Q: What does PBEsol ΔSCF on r2SCAN geometries give for a P atom occupying a Si lattice site neighboring a P atom occupying a Si lattice site (P_Si–P_Si) in sinoite (disilicon dinitride oxide) (charge -2, atom: N with 1 P at 1.53 Å and 1 Si at 1.65 Å, 1.5 Å from the defect) (remark: such values missed their lab check)?
A: The N 1s core-level shift relative to the perfect crystal is -2.45 eV.

Q: What does r2SCAN ΔSCF on HSE06 geometries give for an N atom (bonded to 3 Si at 1.72 to 1.76 Å; 3.4 Å from the defect's centre; 3.9 Å into the amorphous Si4O5N2 from the interface) at an N dangling bond (backed by two Si) with added F (charge 0; 3.7 Å into the amorphous Si4O5N2 from the interface) in a stack of Si4O5N2/Si(001) stack (remark: atoms' shifts narrowly missed their lab check; one small model of the interface)?
A: The change in the same atom's N 1s binding energy on introducing the defect is 0.26 eV.